Calculated properties

We ran DFT (PBE) on phenacite-type Ge3N4 ((0001) biaxial strain, ε = -3.6%) and found that its calculated band-gap energy is 2.58 eV.
When A-type Y2O3 is calculated with PW91, the calculated band-gap energy is 4.13 eV. When Y2O3 (Ia-3) is measured, the band gap is 5.6 eV (approximate).